Simulation summary

DFT-PBEsol run on monoclinic Cr3NiP4 (Cm) finished: mass density = 5.949 g/cc, average nearest-neighbor distance = 2.270 Å, unit cell dimension a = 10.53 Å, b = 6.128 Å, unit-cell edge length c = 7.870 Å, ∠(a, c) of the conventional cell = 131.9 deg
DFT (r2SCAN) run on hexagonal BaAs (P6_3/mmc) finished: mass density = 4.954 g/cc, average nearest-neighbor distance = 3.211 Å, unit cell dimension a = 5.179 Å, unit-cell edge length c = 6.124 Å, avg. NN distance at the As site (8 neighbors) = 3.285 Å
DFT (r2SCAN) run on PbZn5Se4Te2 (P3m1) finished: mass density = 5.660 g/cc, average nearest-neighbor distance = 2.537 Å, unit cell dimension a = 4.160 Å, unit-cell edge length c = 21.64 Å, avg. NN distance at the Zn site (4 neighbors) = 2.536 Å
DFT-PBEsol run on rhombohedral CdTlSbS (R3m) finished: mass density = 6.345 g/cc, average nearest-neighbor distance = 2.672 Å, unit cell dimension a = 4.455 Å, unit-cell edge length c = 21.49 Å, avg. NN distance at the Tl site (4 neighbors) = 2.742 Å
DFT-PBEsol run on monoclinic GaSb3P3As (Pm) finished: mass density = 5.724 g/cc, average nearest-neighbor distance = 2.566 Å, unit cell dimension a = 6.665 Å, b = 3.885 Å, unit-cell edge length c = 7.016 Å, ∠(a, c) of the conventional cell = 105.7 deg
DFT (r2SCAN) run on orthorhombic Ti3MoPb2 (Cmmm) finished: mass density = 9.753 g/cc, average nearest-neighbor distance = 2.814 Å, unit cell dimension a = 4.543 Å, b = 13.26 Å, unit-cell edge length c = 3.698 Å, avg. NN distance at the Pb site (14 neighbors) = 3.113 Å
r2SCAN+D3(BJ) run on trigonal Re2VS4Te2 (P3m1) finished: mass density = 7.068 g/cc, average nearest-neighbor distance = 2.485 Å, unit cell dimension a = 3.358 Å, unit-cell edge length c = 19.41 Å, avg. NN distance at the Re site (6 neighbors) = 2.403 Å
DFT-PBEsol run on Mn5Sn6 (Immm) (remark: not the ground state) finished: mass density = 8.245 g/cc, average nearest-neighbor distance = 2.734 Å, unit cell dimension a = 4.415 Å, b = 7.258 Å, unit-cell edge length c = 12.41 Å, average distance from the Sn site to the atoms in its nearest-neighbour shell = 2.947 Å
hybrid DFT (HSE06) run on rhombohedral BaAl2TiO6 (R3), R3 chemical order, 67% hetero-pairs finished: mass density = 4.164 g/cc, average nearest-neighbor distance = 1.956 Å, unit cell dimension a = 4.970 Å, unit-cell edge length c = 37.49 Å
hybrid DFT (HSE06) run on monoclinic Cd2Nb2O7 (C2/m) finished: mass density = 5.079 g/cc, average nearest-neighbor distance = 1.919 Å, unit cell dimension a = 6.760 Å, b = 9.460 Å, unit-cell edge length c = 5.447 Å, ∠(a, c) of the conventional cell = 101.2 deg [experiment: Cd2Nb2O7 (cubic, Fd-3m): density = 6.28 g/cm³ (298 K)]
hybrid DFT (HSE06) run on rhombohedral ordered Mg0.25Hg0.75S (R3m) finished: mass density = 6.218 g/cc, average nearest-neighbor distance = 2.522 Å, unit cell dimension a = 4.151 Å, unit-cell edge length c = 40.50 Å, avg. NN distance at the Hg site (4 neighbors) = 2.559 Å
r2SCAN+rVV10 run on tetragonal K2Sc2Bi2S (I4/mmm) finished: mass density = 4.742 g/cc, average nearest-neighbor distance = 2.874 Å, unit cell dimension a = 4.933 Å, unit-cell edge length c = 17.79 Å, avg. NN distance at the K site (5 neighbors) = 3.590 Å
DFT (r2SCAN) run on rhombohedral Cu4ZnGa3 (R-3m) finished: mass density = 8.410 g/cc, average nearest-neighbor distance = 2.545 Å, unit cell dimension a = 4.198 Å, unit-cell edge length c = 20.52 Å, average distance from the Cu site to the atoms in its nearest-neighbour shell = 2.676 Å
DFT-PBEsol run on cubic TiCo7 (Fm-3m), -1.5% equibiaxial strain in (001) finished: mass density = 9.026 g/cc, average nearest-neighbor distance = 2.438 Å, shortest bond length from Ti to its first coordination sphere = 2.438 Å, longest Ti–neighbour distance in the first coordination sphere = 2.479 Å, (001) out-of-plane strain = 1.803 %
DFT (r2SCAN) run on purple gold (AuAl2), +2% [110] uniaxial strain finished: mass density = 7.644 g/cc, average nearest-neighbor distance = 2.599 Å, shortest bond length from Al to its first coordination sphere = 2.599 Å, longest Al–neighbour distance in the first coordination sphere = 2.614 Å, average lateral strain = -0.640 % [experiment: unstrained AuAl2 (fcc, Fm-3m): density = 7.71 g/cm³ (X-ray density from lattice constant)]
DFT (r2SCAN) run on rhombohedral Fe2Se3 (R-3c) finished: mass density = 7.154 g/cc, average nearest-neighbor distance = 2.373 Å, unit cell dimension a = 6.163 Å, unit-cell edge length c = 14.76 Å, avg. NN distance at the Se site (4 neighbors) = 2.380 Å